- MgSc2B6 (10-10) surface [P6/mmm], thickness t = 18.6 Å: vdW-DF-cx work function 3.8 eV